Calculated properties

Q: What does HSE06 give for interstitial Ca in Si-I (ground-state structure at each charge state q)?
A: The charge-state transition level (2+/+) referenced to the VBM is 0.90 eV, the pressure coefficient of the energy separation from the VBM up to the (+2/+1) level is -18 meV/GPa and the rate of change with pressure of E_C − E_T for the (+2/+1) level is 0 meV/GPa.

Q: What does HSE06 on r2SCAN geometries give for a Zn atom (bonded to 5 O; 3.75 Å from the defect) at an O vacancy holding two H (charge +2; as one H on metal and a hydroxyl; the missing O was bonded to 1 Ga and 3 Zn; nearest metals Ga at 1.7 Å, Zn at 2.0 Å, Zn at 2.1 Å, Zn at 2.4 Å and Ga at 3.3 Å) in amorphous mixed oxide of indium, gallium and zinc in the atomic proportions 1:3:6 (remark: such values missed their lab check; a learned potential made the glass; includes a lasting rearrangement of the glass)?
A: The ⁶⁷Zn quadrupole coupling constant (C_Q) is 23.8 MHz.

Q: What does r²SCAN give for an O atom (bonded to 3 Ga at 1.85 to 1.87 Å) in In-Ga-O in the amorphous phase (In:Ga at. ratio 1:5) (defect-free, melt-quenched sample 2) (remark: such values missed their lab check; a learned potential made the glass)?
A: The ¹⁷O quadrupolar coupling constant C_Q is 4.97 MHz and the EFG asymmetry parameter η is 0.06.

Q: What does detailed balance with unit sticking on r2SCAN+rVV10//rev-vdW-DF2 give for the CH2CHI adsorbate on Pt(111) (remark: the same calculation in rev-vdW-DF2 missed its lab check on binding energies)?
A: The log10 of the rate constant for desorption in s⁻¹ at 200 °C is -9.6, the log10 of the rate constant for desorption in s⁻¹ at 300 °C is -4.8 and the log10 of the rate constant for desorption in s⁻¹ at 400 °C is -1.5.

Q: What does r²SCAN give for Co at the (11-22)[1-100] symmetric tilt grain boundary in hcp Ru (one solute atom per 0.95 nm²) (remark: not checked against measurements; the host has moments that may be an artifact)?
A: The FS segregation energy with the solute in its most stable site on either fracture surface, substitutional site in bulk Ru as zero (negative = bound) is -0.69 eV.

Task: estimate the CCSD(T) with measured sublimation enthalpies and rev-vdW-DF2's formation energy of the solid result for the reaction Nb(N(CH3)2)5(g) + 2 SiH4(g) → NbSi2(s) + 5 CH3NCH2(g) + 13/2 H2(g).
Answer: reaction enthalpy ΔH at T = 298 K 3.25 eV

Task: estimate the DD-RSH-CAM result for a Ni substitutional on Al in indium aluminum nitride InAl7N8 in Cm, no. 8 (ordered compound, not a random alloy, Wyckoff site 2a, 4 × N at d_avg = 1.91 Å) (remark: this method missed its lab check).
Answer: highest thermodynamically stable charge state 1 e and q_min (lowest stable charge state) -1 e

Q: What does PBEsol (partly with r2SCAN force constants) + T-matrix and Boltzmann transport give for a Sc substitutional on In in zinc-blende InP (N_defect = 1E+20 cm-3, zero defect charge) (remark: the same calculation in r2SCAN missed its lab check)?
A: The k_L (T = 200 K) is 29.9 W/m-K, the k_L (T = 400 K) is 17.0 W/m-K and the k_L (T = 600 K) is 11.7 W/m-K.

Task: estimate the DD-PBE0 on HSE06 geometries result for a Ta substitutional on Si in β-Si3N4 in P63/m, no. 176 (charge 0, spin 1/2, about Cs symmetry, nucleus: Si with 4 N at 1.73 to 1.74 Å, 4.59 Å from the atom with the most spin) (remark: the isotropic part lacks core polarization).
Answer: ²⁹Si a_iso -19.3 MHz and silicon-29 dipolar hyperfine coupling constant (A∥ − A_iso)/2 -1.32 MHz

Q: What does RPBE on rescaled rev-vdW-DF2 geometries give for Mg in place of one Rh atom in the top plane of the Rh(100) surface (remark: the same calculation in rev-vdW-DF2 missed its lab check on pure metals)?
A: The substitution energy of Mg for Rh relative to bulk Mg and bulk Rh is -1.39 eV and the impurity segregation energy, E(this site) − E(same site type 3.7 Å deep) is -0.73 eV.

Task: estimate the rev-vdW-DF2//r2SCAN+rVV10 result for a full inhibitor layer of benzenethiol (bound by PhSH → C6H5* + S* + ½ H2) on Mo (110), bare (A = 1.54 nm², θ = 2.0 molecules nm⁻²) (remark: r2SCAN+rVV10 missed its lab check on layers' densities and losses; the first product reacted further; this form may be reached only by further steps).
Answer: reaction energy per molecule, averaged over the layer -5.05 eV and reaction energy for reinstating the most weakly bound molecule in the layer -4.53 eV

Task: estimate the optB88-vdW//rev-vdW-DF2 result for SiH2I2* → SiH2I* + I* on the Si/Ti-terminated C54-TiSi2(131) surface (lattice parameters a < b < c) (remark: the same calculation in rev-vdW-DF2 missed its lab check; an adsorbate has partly split; it probably has a faster way to split).
Answer: activation barrier relative to the adsorbed reactant 0.10 eV